Simulation summary

## elementary step HCOOH* → CHOH* + O* on EtCp-covered Rh(111) (1.9 EtCp nm⁻²), in-plane cell area 1.57 nm²
harmonic transition-state theory on r2SCAN+rVV10//rev-vdW-DF2 results
remark: the same calculation in rev-vdW-DF2 missed its lab check on clean surfaces' barriers; the slab's lower magnetic state isn't used
log10 of the forward rate constant in s⁻¹ (200 °C): 2.5
log10 of the forward rate constant in s⁻¹ (300 °C): 4.2
log10 of the forward rate constant in s⁻¹ (400 °C): 5.5
log10 of the backward rate constant in s⁻¹ (300 °C, per site at unit coverages): 6.6

## the reaction Hf(NH2)CpCl2* → Hf(NH2)CpCl* + Cl* on Hf/N-terminated HfN(100)
harmonic transition-state theory on optB88-vdW//rev-vdW-DF2 results
remark: the same calculation in rev-vdW-DF2 missed its lab check on barriers
log10 of the forward rate constant in s⁻¹ (200 °C): 9.7
log10 of the forward rate constant in s⁻¹ (300 °C): 10.3
log10 of the forward rate constant in s⁻¹ (400 °C): 10.6

## reaction Ni(tmeda)(CH3)Cl* → Ni(tmeda)Cl* + CH3* on Al-terminated Ni2Al3(10-11), tmeda: tetramethylethylenediamine
harmonic transition-state theory on RPBE//rev-vdW-DF2 results
remark: a bond is so stretched that an adsorbate may be little more than its pieces
log10 of the forward rate constant in s⁻¹ (200 °C): 10.4
log10 of the forward rate constant in s⁻¹ (300 °C): 10.9
log10 of the forward rate constant in s⁻¹ (400 °C): 11.2

## reaction SiCH3* → CH3* + Si* on Si-terminated IrSi(011) (axes b < a < c) precovered with 12.7 Si per nm², in-plane cell area 1.57 nm²
harmonic transition-state theory on r2SCAN+rVV10//rev-vdW-DF2 results
remark: the same calculation in rev-vdW-DF2 missed its lab check on clean surfaces' barriers; the surface itself rearranges
log10 of the forward rate constant in s⁻¹ (200 °C): -6.9
log10 of the forward rate constant in s⁻¹ (300 °C): -3.4
log10 of the forward rate constant in s⁻¹ (400 °C): -0.9
log10 of the backward rate constant in s⁻¹ (300 °C, per site at unit coverages): -5.3